At the harmonic transition-state theory on rev-vdW-DF2 level, the reaction Rh(CF3C(O)CC(CF3)O)(CO)2* → Rh(CO)2* + CF3C(O)CC(CF3)O* on Rh(100) (remark: this method missed its lab check on barriers; only an estimate, as no saddle converged) shows a log10 of the forward rate constant in s⁻¹ (200 °C) of 7.0, a log10 of the forward rate constant in s⁻¹ (300 °C) of 8.1, a log10 of the forward rate constant in s⁻¹ (400 °C) of 8.8 and a log10 of the backward rate constant in s⁻¹ (300 °C, per site at unit coverages) of 3.7.
At the harmonic transition-state theory on rev-vdW-DF2 level, dissociation of adsorbed Al(C₂H₅)₃F into Al(C₂H₅)₃* and F* on Al-terminated ZrAl₃(110) (D0₂₃ structure) (remark: this method missed its lab check on barriers; further bonds break past the saddle) shows a log10 of the forward rate constant in s⁻¹ (200 °C) of 4.3, a log10 of the forward rate constant in s⁻¹ (300 °C) of 5.9, a log10 of the forward rate constant in s⁻¹ (400 °C) of 7.1 and a log10 of the backward rate constant in s⁻¹ (300 °C, per site at unit coverages) of 6.5.
At the harmonic transition-state theory on RPBE//rev-vdW-DF2 level, CH₃CH₂OH* dissociation to CH₃CH₂O* + H* on PF₃/Ir(111) with 2.9 PF₃ species/nm² (slab area 1.03 × 10⁻¹⁴ cm² per cell) shows a log10 of the forward rate constant in s⁻¹ (200 °C) of 4.9, a log10 of the forward rate constant in s⁻¹ (300 °C) of 6.2, a log10 of the forward rate constant in s⁻¹ (400 °C) of 7.2 and a log10 of the backward rate constant in s⁻¹ (300 °C, per site at unit coverages) of 9.9.
According to harmonic transition-state theory on r2SCAN+rVV10//rev-vdW-DF2, the reaction Ni(dmap)2* → Ni(CH3N(CH3)CH2C(CH3)O)(dmap)* + H* on Al/Ni-terminated NiAl(110) precovered with 1.8 dmap per nm² (1.64 nm² cell, dmap: 1-dimethylamino-2-propoxide) (remark: the same calculation in rev-vdW-DF2 missed its lab check on clean surfaces' barriers; the barrier may be too high, as the path starts above the reactants' lowest state; the layer rearranges into a higher form than its reference, and a lower one may exist; the search may have missed a lower arrangement of the layer; may be too fast, as any rise to the separated fragments isn't counted) has a log10 of the forward rate constant in s⁻¹ (200 °C) of -2.6, a log10 of the forward rate constant in s⁻¹ (300 °C) of 0.1, a log10 of the forward rate constant in s⁻¹ (400 °C) of 2.1 and a log10 of the reaction probability per collision from the gas (300 °C, if the layer doesn't block it) of -10.7.
According to harmonic transition-state theory on r2SCAN+rVV10//rev-vdW-DF2, the reaction Si₂H₆* + F* → SiH₃SiH₂* + HF* on the Si/Ti-terminated Ti₅Si₃(0001) surface (remark: the same calculation in rev-vdW-DF2 missed its lab check on barriers; run without spin, with rev-vdW-DF2's change with spin added; the program warned about an electronic state; a much lower path may exist) has a log10 of the forward rate constant in s⁻¹ (200 °C, per site at unit coverages) of -18.9, a log10 of the forward rate constant in s⁻¹ (300 °C, per site at unit coverages) of -13.2, a log10 of the forward rate constant in s⁻¹ (400 °C, per site at unit coverages) of -9.1 and a log10 of the backward rate constant in s⁻¹ (300 °C, per site at unit coverages) of 5.4.
At the harmonic transition-state theory on optB88-vdW//rev-vdW-DF2 level, the reaction Al(CH3CH(CH2)CH3)(CH2CHCH2)* → Al(CH3CH(CH2)CH3)* + CH2CHCH2* on Al-terminated Ni2Al3(10-11) (remark: the same calculation in rev-vdW-DF2 missed its lab check on barriers; the saddle has no imaginary mode on a rigid slab; the barrier may be too low, as DFT didn't follow the whole path) shows a log10 of the forward rate constant in s⁻¹ (200 °C) of 11.5, a log10 of the forward rate constant in s⁻¹ (300 °C) of 11.6, a log10 of the forward rate constant in s⁻¹ (400 °C) of 11.7 and a log10 of the backward rate constant in s⁻¹ (300 °C, per site at unit coverages) of 5.7.
According to harmonic transition-state theory on RPBE//rev-vdW-DF2, the reaction RhCl(CO)2* → Rh(CO)2* + Cl* on Al/Rh-terminated RhAl(110) precovered with 3.0 CH3CH(CH2)CH3 per nm² (1.01 nm² cell) (remark: may be too fast, as any rise to the separated fragments isn't counted) has a log10 of the forward rate constant in s⁻¹ (200 °C) of 13.0, a log10 of the forward rate constant in s⁻¹ (300 °C) of 13.1, a log10 of the forward rate constant in s⁻¹ (400 °C) of 13.1 and a log10 of the reaction probability per collision from the gas (300 °C, if the layer doesn't block it) of -0.1.
At the harmonic transition-state theory on r2SCAN+rVV10//rev-vdW-DF2 level, the reaction HfH(cyclo[CCHCHCHCH])CpCl* → Hf(cyclo[CCHCHCHCH])CpCl* + H* on Hf/N-terminated HfN(100) (remark: the same calculation in rev-vdW-DF2 missed its lab check on barriers) shows a log10 of the forward rate constant in s⁻¹ (200 °C) of 5.1, a log10 of the forward rate constant in s⁻¹ (300 °C) of 6.5, a log10 of the forward rate constant in s⁻¹ (400 °C) of 7.6 and a log10 of the backward rate constant in s⁻¹ (300 °C, per site at unit coverages) of 9.3.
According to harmonic transition-state theory on RPBE//rev-vdW-DF2, the reaction Al(EtCp)Cl* → Al(EtCp)* + Cl* on Al/Ir-terminated IrAl(110) (remark: an adsorbate's ring lies on the surface, and has nearly left its metal) has a log10 of the forward rate constant in s⁻¹ (200 °C) of -4.0, a log10 of the forward rate constant in s⁻¹ (300 °C) of -1.2 and a log10 of the forward rate constant in s⁻¹ (400 °C) of 0.7.
According to harmonic transition-state theory on optB88-vdW//rev-vdW-DF2, the reaction Si2Cl6* → 2 SiCl3* on Si-terminated PtSi(011) (axes b < a < c) precovered with 3.8 CH3 per nm² (slab area 1.58 × 10⁻¹⁴ cm² per cell) (remark: the same calculation in rev-vdW-DF2 missed its lab check on clean surfaces' barriers; the path may rise further; only an estimate, as no saddle converged; may be too fast, as any rise to the separated fragments isn't counted; further bonds break past the saddle) has a log10 of the forward rate constant in s⁻¹ (200 °C) of 6.5, a log10 of the forward rate constant in s⁻¹ (300 °C) of 7.4, a log10 of the forward rate constant in s⁻¹ (400 °C) of 8.1 and a log10 of the reaction probability per collision from the gas (300 °C, if the layer doesn't block it) of -2.9.
At the harmonic transition-state theory on RPBE//rev-vdW-DF2 level, SiHCl₃(ads) → SiHCl₂(ads) + Cl(ads) on Si-terminated TaSi₂(10-12), CH₃-precovered at 7.9 nm⁻² (slab area 1.53 × 10⁻¹⁴ cm² per cell) (remark: the surface itself rearranges; the layer has a lower arrangement that the search missed; the barrier may be too high, as the path starts above the reactants' lowest state; the layer rearranges into a higher form than its reference, and a lower one may exist; the barrier may be too low, as DFT didn't follow the whole path; the reactant is unbound in this method, so this means little) shows a log10 of the forward rate constant in s⁻¹ (200 °C) of -11.5, a log10 of the forward rate constant in s⁻¹ (300 °C) of -7.2 and a log10 of the forward rate constant in s⁻¹ (400 °C) of -4.2.
According to harmonic transition-state theory on r2SCAN+rVV10//rev-vdW-DF2, the reaction Co(iPr-dad)2* → Co(CH3CH(CH3)NCHCNCH(CH3)CH3)(iPr-dad)* + H* on Co/Si-terminated CoSi(100) precovered with 10.2 H per nm² (1.56 nm² cell, iPr-dad: 1,4-diisopropyl-1,4-diazabutadiene) (remark: the same calculation in rev-vdW-DF2 missed its lab check on clean surfaces' barriers; the energy of spin polarization is rev-vdW-DF2's; the slab's lower magnetic state isn't used; may be too fast, as any rise to the separated fragments isn't counted) has a log10 of the forward rate constant in s⁻¹ (200 °C) of -3.6, a log10 of the forward rate constant in s⁻¹ (300 °C) of -0.8 and a log10 of the forward rate constant in s⁻¹ (400 °C) of 1.2.
According to harmonic transition-state theory on rev-vdW-DF2, CHCCHCCF₂* → CCCHCCF₂* + H* on Al/Cu-terminated θ-CuAl₂(101) (remark: this method missed its lab check on barriers; the surface itself rearranges) has a log10 of the forward rate constant in s⁻¹ (200 °C) of 1.5, a log10 of the forward rate constant in s⁻¹ (300 °C) of 3.6, a log10 of the forward rate constant in s⁻¹ (400 °C) of 5.2, a log10 of the backward rate constant in s⁻¹ (300 °C, per site at unit coverages) of 4.1 and a log10 of the reaction probability per collision from the gas (300 °C) of 0.0.
At the harmonic transition-state theory on RPBE//rev-vdW-DF2 level, the reaction Mo(acac)3* + O* → Mo(acac)2* + CH3C(O)2CHC(CH3)O* on Mo(110) precovered with 6.8 O per nm² (1.75 nm² cell, acac: acetylacetonate) (remark: a lower path, on which other bonds change too, may exist; may be too fast, as any rise to the separated fragments isn't counted) shows a log10 of the forward rate constant in s⁻¹ (200 °C, per site at unit coverages) of -2.9, a log10 of the forward rate constant in s⁻¹ (300 °C, per site at unit coverages) of -0.1 and a log10 of the forward rate constant in s⁻¹ (400 °C, per site at unit coverages) of 1.9.
At the harmonic transition-state theory on optB88-vdW//rev-vdW-DF2 level, the reaction Hf(N(CH3)2)3(Cp)* + H* → Hf(N(CH3)2)3* + CpH* on Si-terminated HfSi(210) (axes b < c < a) (remark: the same calculation in rev-vdW-DF2 missed its lab check on barriers; the path may rise further; only an estimate, as no saddle converged) shows a log10 of the forward rate constant in s⁻¹ (200 °C, per site at unit coverages) of 6.3, a log10 of the forward rate constant in s⁻¹ (300 °C, per site at unit coverages) of 7.4, a log10 of the forward rate constant in s⁻¹ (400 °C, per site at unit coverages) of 8.1 and a log10 of the backward rate constant in s⁻¹ (300 °C, per site at unit coverages) of 1.4.
At the harmonic transition-state theory on optB88-vdW//rev-vdW-DF2 level, the reaction SiCl4* → SiCl3* + Cl* on Si-terminated NbSi2(10-12) precovered with 16.3 F per nm² (1.53 nm² cell) (remark: the same calculation in rev-vdW-DF2 missed its lab check on clean surfaces' barriers; the surface itself rearranges; the layer rearranges into a lower form than its reference; the layer has a lower arrangement that the search missed; the barrier may be too high, as the path starts above the reactants' lowest state; counts from the reactant's rearranged layer; the top may be too high, as its layer is in a higher form than the reactant's; may include a further rebuilding of the surface; may be too fast, as any rise to the separated fragments isn't counted) shows a log10 of the forward rate constant in s⁻¹ (200 °C) of -23.1, a log10 of the forward rate constant in s⁻¹ (300 °C) of -17.0 and a log10 of the forward rate constant in s⁻¹ (400 °C) of -12.8.
At the harmonic transition-state theory on RPBE//rev-vdW-DF2 level, the reaction ScCp3* → Sc(cyclo[CCHCHCHCH])Cp2* + H* on Al/Sc-terminated Al3Sc(111) precovered with 15.3 Al per nm² (slab area 2.03 × 10⁻¹⁴ cm² per cell) (remark: the surface itself rearranges; the barrier may be too high, as the path starts above the reactants' lowest state; a lower path, on which other bonds change too, may exist; the barrier may be too low, as DFT didn't follow the whole path; may be too fast, as any rise to the separated fragments isn't counted) shows a log10 of the forward rate constant in s⁻¹ (200 °C) of 0.8, a log10 of the forward rate constant in s⁻¹ (300 °C) of 2.8 and a log10 of the forward rate constant in s⁻¹ (400 °C) of 4.2.
At the harmonic transition-state theory on optB88-vdW//rev-vdW-DF2 level, the reaction SiHCl3* → SiHCl2* + Cl* on Si-terminated Mo3Si(110) precovered with 8.9 Si per nm² (1.35 nm² cell) (remark: the same calculation in rev-vdW-DF2 missed its lab check on clean surfaces' barriers) shows a log10 of the forward rate constant in s⁻¹ (200 °C) of 4.2, a log10 of the forward rate constant in s⁻¹ (300 °C) of 5.6, a log10 of the forward rate constant in s⁻¹ (400 °C) of 6.5, a log10 of the backward rate constant in s⁻¹ (300 °C, per site at unit coverages) of -1.1 and a log10 of the reaction probability per collision from the gas (300 °C) of -5.5.
According to harmonic transition-state theory on r2SCAN+rVV10//rev-vdW-DF2, the reaction (Cp)* → CHCHCHCHCH* on Pt(111) (remark: the same calculation in rev-vdW-DF2 missed its lab check on barriers) has a log10 of the forward rate constant in s⁻¹ (200 °C) of -1.5, a log10 of the forward rate constant in s⁻¹ (300 °C) of 1.1, a log10 of the forward rate constant in s⁻¹ (400 °C) of 3.0 and a log10 of the backward rate constant in s⁻¹ (300 °C) of 3.0.
According to harmonic transition-state theory on r2SCAN+rVV10//rev-vdW-DF2, HCOOH* dissociation into HCO* and OH* on Ru(0001) with 2.9 preadsorbed CH₂CHCH₂ per nm² (slab area 1.02 × 10⁻¹⁴ cm² per cell) (remark: the same calculation in rev-vdW-DF2 missed its lab check on clean surfaces' barriers) has a log10 of the forward rate constant in s⁻¹ (200 °C) of 10.9, a log10 of the forward rate constant in s⁻¹ (300 °C) of 11.2 and a log10 of the forward rate constant in s⁻¹ (400 °C) of 11.4.
According to harmonic transition-state theory on optB88-vdW//rev-vdW-DF2, the reaction Al(dmap)I* → AlI* + dmap* on Al/Cu-terminated η2-CuAl(001) (axes b < c < a) (dmap: 1-dimethylamino-2-propoxide) (remark: the same calculation in rev-vdW-DF2 missed its lab check on barriers; DFT didn't follow the whole path) has a log10 of the forward rate constant in s⁻¹ (200 °C) of 2.0, a log10 of the forward rate constant in s⁻¹ (300 °C) of 3.9, a log10 of the forward rate constant in s⁻¹ (400 °C) of 5.2 and a log10 of the backward rate constant in s⁻¹ (300 °C, per site at unit coverages) of 7.5.
At the harmonic transition-state theory on r2SCAN+rVV10//rev-vdW-DF2 level, loss of one H from AlH₂(N(CH₃)₃)* to form AlH(N(CH₃)₃)* and H* on mixed Al/Ru-terminated RuAl(110) (remark: the same calculation in rev-vdW-DF2 missed its lab check on barriers; the slab's lower magnetic state isn't used) shows a log10 of the forward rate constant in s⁻¹ (200 °C) of 13.0, a log10 of the forward rate constant in s⁻¹ (300 °C) of 13.1, a log10 of the forward rate constant in s⁻¹ (400 °C) of 13.1 and a log10 of the backward rate constant in s⁻¹ (300 °C, per site at unit coverages) of 12.4.
At the harmonic transition-state theory on r2SCAN+rVV10//rev-vdW-DF2 level, the reaction SiH3CH3* → SiH2CH3* + H* on Si-terminated hexagonal MoSi2(10-11) (remark: the same calculation in rev-vdW-DF2 missed its lab check on barriers) shows a log10 of the forward rate constant in s⁻¹ (200 °C) of 7.7, a log10 of the forward rate constant in s⁻¹ (300 °C) of 8.4, a log10 of the forward rate constant in s⁻¹ (400 °C) of 8.9, a log10 of the backward rate constant in s⁻¹ (300 °C, per site at unit coverages) of -1.1 and a log10 of the reaction probability per collision from the gas (300 °C) of -3.8.
At the harmonic transition-state theory on optB88-vdW//rev-vdW-DF2 level, loss of one I atom from adsorbed SiFI to the surface, forming SiF* and I*, on Si-terminated Mo₅Si₃(110) (remark: the same calculation in rev-vdW-DF2 missed its lab check on barriers) shows a log10 of the forward rate constant in s⁻¹ (200 °C) of 9.2, a log10 of the forward rate constant in s⁻¹ (300 °C) of 9.8, a log10 of the forward rate constant in s⁻¹ (400 °C) of 10.2 and a log10 of the backward rate constant in s⁻¹ (300 °C, per site at unit coverages) of 5.0.
At the harmonic transition-state theory on RPBE//rev-vdW-DF2 level, the dissociation of adsorbed SiH₂I₂ into adsorbed SiHI₂ and adsorbed H on the Si-terminated (011) surface of IrSi (b < a < c setting) precovered with 5.1 F per nm² (slab area 1.57 × 10⁻¹⁴ cm² per cell) (remark: it may split as it lands; the saddle is mainly another motion than the bond's breaking; the reactant is unbound in this method, so this means little) shows a log10 of the forward rate constant in s⁻¹ (200 °C) of 12.4, a log10 of the forward rate constant in s⁻¹ (300 °C) of 12.4 and a log10 of the forward rate constant in s⁻¹ (400 °C) of 12.3.
At the harmonic transition-state theory on RPBE//rev-vdW-DF2 level, the reaction SiH3N(CH3)2* → SiH2N(CH3)2* + H* on Si-terminated CoSi2(111) precovered with 9.0 Cl per nm² (1.12 nm² cell) (remark: the surface itself rearranges; the layer rearranges into a higher form than its reference, and a lower one may exist; may include a further rebuilding of the surface; may be too fast, as any rise to the separated fragments isn't counted; the reactant is unbound in this method, so this means little) shows a log10 of the forward rate constant in s⁻¹ (200 °C) of -8.9, a log10 of the forward rate constant in s⁻¹ (300 °C) of -5.3 and a log10 of the forward rate constant in s⁻¹ (400 °C) of -2.8.
At the harmonic transition-state theory on rev-vdW-DF2 level, the reaction Sc(CH3NC(CH3)NCH2)Cp2* → ScCp2* + CH3NC(CH3)NCH2* on Sc/Si-terminated ScSi(010) (axes c < a < b) (remark: this method missed its lab check on barriers; an adsorbate's ring lies on the surface, and has nearly left its metal; only an estimate, as no saddle converged) shows a log10 of the forward rate constant in s⁻¹ (200 °C) of 1.9, a log10 of the forward rate constant in s⁻¹ (300 °C) of 3.8 and a log10 of the forward rate constant in s⁻¹ (400 °C) of 5.1.
According to harmonic transition-state theory on optB88-vdW//rev-vdW-DF2, the reaction Ti(N(CH3)2)2Cl2* + Si* → Ti(N(CH3)2)2Cl* + SiCl* on Si-terminated C54-TiSi2(111) precovered with 8.8 Si per nm² (1.82 nm² cell) (remark: the same calculation in rev-vdW-DF2 missed its lab check on clean surfaces' barriers; the search may have missed a lower arrangement of the layer; the barrier may be too low, as DFT didn't follow the whole path; may be too fast, as any rise to the separated fragments isn't counted) has a log10 of the forward rate constant in s⁻¹ (200 °C, per site at unit coverages) of 7.4, a log10 of the forward rate constant in s⁻¹ (300 °C, per site at unit coverages) of 8.0 and a log10 of the forward rate constant in s⁻¹ (400 °C, per site at unit coverages) of 8.4.
At the harmonic transition-state theory on rev-vdW-DF2 level, the reaction NH* → H* + N* on Al/Co-terminated CoAl(110) precovered with 6.6 AlCl per nm² (slab area 0.91 × 10⁻¹⁴ cm² per cell) (remark: this method missed its lab check on clean surfaces' barriers; the barrier may be too high, as the path starts above the reactants' lowest state; the layer rearranges into a higher form than its reference, and a lower one may exist) shows a log10 of the forward rate constant in s⁻¹ (200 °C) of -4.0, a log10 of the forward rate constant in s⁻¹ (300 °C) of -0.9, a log10 of the forward rate constant in s⁻¹ (400 °C) of 1.2 and a log10 of the backward rate constant in s⁻¹ (300 °C, per site at unit coverages) of -2.0.
According to harmonic transition-state theory on r2SCAN+rVV10//rev-vdW-DF2, the reaction Ti(N(CH3)2)3(Cp)* → Ti(N(CH3)2)2(Cp)* + N(CH3)2* on N/Ti-terminated TiN(100) (remark: the same calculation in rev-vdW-DF2 missed its lab check on barriers) has a log10 of the forward rate constant in s⁻¹ (200 °C) of -2.4, a log10 of the forward rate constant in s⁻¹ (300 °C) of 0.2 and a log10 of the forward rate constant in s⁻¹ (400 °C) of 2.1.
According to harmonic transition-state theory on rev-vdW-DF2, the reaction RhCl(CO)₂* → Rh(CO)₂* + Cl* on Si-terminated MnP-type RhSi(011) (axes b < a < c) precovered with 20.2 Rh per nm² (slab area 1.58 × 10⁻¹⁴ cm² per cell) (remark: this method missed its lab check on clean surfaces' barriers; the surface itself rearranges; an adsorbed state may be short-lived; it may split as it lands; may be too fast, as any rise to the separated fragments isn't counted) has a log10 of the forward rate constant in s⁻¹ (200 °C) of 11.2, a log10 of the forward rate constant in s⁻¹ (300 °C) of 11.3 and a log10 of the forward rate constant in s⁻¹ (400 °C) of 11.4.